First-principles data

The etch step (*O)2SiF2 + HCl(g) → (*O)SiClF2 + *OH (HCl breaking the Si-O back bond) on silanol-terminated alpha-quartz SiO2 (0001) surface, 9.7 OH nm⁻², all geminal (simulation cell with a 1.44 nm² cross-section parallel to the surface) was studied in r2SCAN+rVV10, where its ZPE contribution to the adsorption energy of the unreacted adsorbed state equals 0.06 eV and its zero-point vibrational energy correction to the reaction energy, separated reactants to product equals 0.12 eV.
Within r2SCAN+rVV10, the etch step (*Ge)2(*GeH)SiH + H2O2(g) → (*Ge)(*GeH)SiH(OH) + *Ge(OH) (H2O2 breaking the Si-Ge back bond; Ge in place of three of the site's Si neighbours) on Si(100)-(2×1) slab fully H-capped at the dimers, one H per dimer atom (simulation cell with a 1.18 nm² cross-section parallel to the surface) is found to have a ZPE contribution to the adsorption energy of the unreacted adsorbed state of 0.03 eV and a zero-point vibrational energy correction to the reaction energy, separated reactants to product of 0.07 eV.
Within r2SCAN+rVV10, the etch step (*C)3Si(OH) + H2O(g) → (*C)2Si(OH)2 + *CH (H2O breaking the Si-C back bond) on OH-terminated 4H-SiC(0001) (one OH per surface Si atom) (computational cell spanning 0.98 nm² in the surface plane) (remark: on the hexagonally stacked one of this polytype's two terraces) is found to have a ZPE(adsorbed reactant state) − ZPE(separated reactants) of 0.1 eV and a change in zero-point energy from the separated reactants to the product of 0.11 eV.
Within r2SCAN+rVV10, the etch step (*Ge)(*GeCl)(*Si)SiCl + Cl2(g) → (*Ge)(*GeCl)SiCl2 + *SiCl (Cl2 breaking the Si-Si back bond) on Si0.5Ge0.5(100)-2×1 capped with one Cl per dimer atom (simulation cell with a 1.22 nm² cross-section parallel to the surface) (remark: one random arrangement of the alloy) is found to have a ZPE contribution to the adsorption energy of the unreacted adsorbed state of 0.01 eV and a zero-point vibrational energy correction to the reaction energy, separated reactants to product of 0.04 eV.
The etch step (*Ge)3GeCl + Cl2(g) → (*Ge)2GeCl2 + *GeCl (Cl2 breaking the Ge-Ge back bond) on mono-Cl-terminated Ge(111), one Cl per top-layer Ge (simulation cell with a 1.25 nm² cross-section parallel to the surface) was studied in r2SCAN+rVV10, where its ZPE contribution to the adsorption energy of the unreacted adsorbed state equals 0.01 eV.
Within r2SCAN+rVV10, the reaction Ge2H6(g) + H* → GeH3* + GeH4(g) (exchange with a surface group; the molecule's Ge atom gives one of its own H atoms to the leaving group, and takes the surface's) at a surface Si atom on H-passivated Si0.75Ge0.25(001)-(2×1) strained to the Si lattice constant (−1.0%) (cell cross-section 2.36 nm² parallel to the surface) (remark: one random arrangement of the alloy) is found to have a change in the pre-reaction adsorption energy on including ZPE of 0.03 eV and a ZPE correction to the reaction energy, separated reactants → separated products of -0.02 eV.
The reaction N-SiH2(NEt2)* + H → N-SiH2(NEtCHMe)* + H2 (hydrogen abstraction by a radical; following N-H* + SiH2(NEt2)2 → N-SiH2(NEt2)* + HNEt2; the grafted Si is bonded to one NH of the surface) on β-Si3N4(0001) with 6.0 surface NH2 and 6.0 surface NH species per square nanometre (cell cross-section 1.50 nm² parallel to the surface) was studied in r2SCAN+rVV10, where its change in the pre-reaction adsorption energy on including ZPE equals -0.01 eV and its ZPE correction to the reaction energy, separated reactants → separated products equals -0.10 eV.
Within r2SCAN+rVV10, the etch step HCl(g) → Cl (on 1 Hf) + H (on 1 O) (HCl splitting its H-Cl bond, starting over Hf and O) on hydroxylated m-HfO2(-111) with terminal and bridging OH coverages of 2.3 and 2.3 nm⁻², respectively (simulation cell with a 1.31 nm² cross-section parallel to the surface) is found to have a ZPE contribution to the adsorption energy of the unreacted adsorbed state of 0.06 eV and a zero-point vibrational energy correction to the reaction energy, separated reactants to product of 0.17 eV.
Within r2SCAN+rVV10, the etch step *Zr + *OH + HCl(g) → *Zr-Cl + H2O(g) (HCl turning OH into H2O) on hydroxylated monoclinic ZrO2(001), with 7.5 bridging OH per nm² (computational cell spanning 1.07 nm² in the surface plane) is found to have a ZPE(adsorbed reactant state) − ZPE(separated reactants) of 0.05 eV and a ZPE correction to the reaction energy (separated reactants → separated products) of 0.05 eV.
Within r2SCAN+rVV10, the etch step HBr(g) → Br (held as an anion, near the surface but with no covalent bond to it) + H (on 1 OH) (HBr splitting its H-Br bond, starting over Al and O) on amorphous Al2O3 (7.2 OH/nm²) (simulation cell with a 1.11 nm² cross-section parallel to the surface) (remark: one patch of a glass that a learned potential made; the surface is metastable, as it has a lower form) is found to have a ZPE contribution to the adsorption energy of the unreacted adsorbed state of 0.05 eV and a zero-point vibrational energy correction to the reaction energy, separated reactants to product of 0.15 eV.